- LiCrTe$_{2}$O$_{6}$ (P3): HSE06, on the structure from r²SCAN+U optical permittivity ε$_{opt}$ 3.90
- astatine monobromide (AtBr) (Pnma): HSE06+D3 (remark: with spin-orbit coupling) formation energy with respect to competing phases 55 meV per atom
- Co$_{2}$KP$_{2}$ (I4/mmm), spin-orbit: if heavy: DFT-r2SCAN r2SCAN electron-phonon resistivity at 300 K in the lowest-resistivity direction, including any SOC correction 12.13 uOhm cm, maximum-to-minimum directional resistivity ratio from r2SCAN with any spin-orbit coupling correction 18.74, electrical resistivity due to phonon scattering at 77 K in the Ziman approximation, using r2SCAN with any correction for spin-orbit interaction 1.79 uOhm cm, d ln ρ$_{e}$-ph/dT at T = 300 K (r2SCAN, SOC-corrected where applicable) 0.401 % per K, electron transport relaxation time τ$_{tr}$ at 300 K (Drude model, r2SCAN, incl. any SOC correction) 25.0 fs, unscreened free-carrier plasma energy (r2SCAN meta-GGA, any SOC correction included) 3.32 eV
- NbTiB$_{2}$ (Amm2): DFT-r2SCAN volumetric mass density 6.13 g/cc, formation energy with respect to competing phases -1 meV per atom, cohesive energy of the solid 6.75 eV atom⁻¹, N(E$_{F}$) 0.40 per eV per atom
- TaNb2B2 (P4/mbm), start: r²SCAN: G0W0@r²SCAN G0W0 quasiparticle lifetime of electrons 2 eV above the Fermi level 16.7 fs, electron inelastic mean free path λ at 2 eV in the G0W0 approximation 9.0 nm, G0W0 hole lifetime at 2 eV 9.5 fs, hole IMFP at 2 eV (G0W0) 2.5 nm, electron inelastic mean free path λ at 5 eV in the G0W0 approximation 0.9 nm
- TiHf$_{2}$N (Immm): DFT-r2SCAN calculated band gap E$_{g}$ 0.00 eV
- Ba$_{2}$SbBr (Fd$\bar{3}$m), temperature: 300: r²SCAN+rVV10 c-axis phonon thermal conductivity κ$_{ph}$ at T = 300 K (Boltzmann transport equation, r²SCAN meta-GGA) 0.99 W m-1 K-1
- CaTe$_{2}$ (Pa$\bar{3}$): r²SCAN+rVV10 calculated band gap E$_{g}$ 2.03 eV
- B2 PdMg: DFT-r2SCAN volumetric mass density 6.93 g/cc, cohesive energy of the solid 3.63 eV atom⁻¹, N(E$_{F}$) 0.399 per eV per atom
- Al$_{12}$Zn$_{12}$MgLi$_{4}$ (I$\bar{4}$3m): DFT-r2SCAN mean atomic volume 15.3 Å^3/atom
- pyrochlore indium germanate, temperature: 300: DFT-r2SCAN maximum directional lattice thermal conductivity at 300 K from the Boltzmann transport equation with r2SCAN 2.60 W m-1 K-1, lattice contribution to the thermal conductivity at 300 K (directional average, single isotope per element, r2SCAN + BTE) 2.62 W m-1 K-1, 4-phonon to total scattering rate ratio for heat-carrying modes (phonon BTE, r2SCAN, 300 K) 19.0 %, mean free path above which phonons carry half of the heat at 300 K (Boltzmann transport, r²SCAN) 6.7 nm, r2SCAN-BTE κ$_{l}$ ∥ a at 300 K 2.60 W m-1 K-1, r2SCAN lattice thermal conductivity κ$_{L}$ in the b direction at 300 K from the phonon Boltzmann equation 2.60 W m-1 K-1
- MoNiB2 (Pnma): DFT-r2SCAN shear modulus G 161 GPa, Young's modulus 411 GPa